DFT results

At the DD-RSH-CAM + a hydrogenic model with r²SCAN's band mass level, Br on S's site in zinc-blende ZnS [F-43m] (remark: this method missed its lab check) shows a (+/0) defect level above the top of the valence band of 4.06 eV and a (+/0) defect level below the bottom of the conduction band of 0.04 eV. According to DFT-PBEsol, an Au adatom on Rh(111) (remark: the same calculation in r2SCAN+rVV10 missed its lab check on barriers) has a hopping diffusion barrier E<sub>hop</sub> along the lowest-barrier direction of 0.139 eV. According to PBEsol on HSE06 geometries, a pair made of Al on the Zr site and F on the O site in ordered Hf<sub>0.5</sub>Zr<sub>0.5</sub>O<sub>2</sub> [Pc] (polar orthorhombic phase, Hf and Zr in alternate (001) planes, charge -1, spin 1/2, on the O site with 1 Hf and 2 Zr at a mean 2.11 Å, about C1 symmetry, nucleus: Hf with 7 O at 2.06 to 2.28 Å, 3.57 Å from the atom with the most spin) (remark: hardly checked against measurements for such a metal; the isotropic part lacks core polarization) has an A<sub>iso</sub>(¹⁷⁷Hf) of 5.46 MHz and a ¹⁷⁷Hf dipolar HFC A<sub>dip</sub> (A∥ = A<sub>iso</sub> + 2A_dip) of 0.43 MHz. According to HSE06-D3(BJ)//r²SCAN+rVV10, the reaction Si-H* + GaEt3 → Si-Et* + GaHEt2 (ligand's swap with surface hydrogen) on Si(100)-(2×1), with one H on each dimer atom (1.18 nm² cell) (remark: its k-points omit Γ, so the gap may be too wide) has a calculated HOMO–LUMO gap of the thin slab before reaction (including surface states) of 2.12 eV, a pre-reaction HOMO level of the slab relative to E<sub>vac</sub> of -5.50 eV, a position of the initial slab's lowest empty electronic state relative to E<sub>vac</sub> of -3.38 eV, a calculated thin-slab band gap including surface states at the transition state of 2.08 eV, a calculated energy gap of the reacted thin slab including surface states once any gaseous product has left of 2.11 eV and a slab HOMO energy vs. vacuum after reaction (any gas-phase product removed) of -5.30 eV.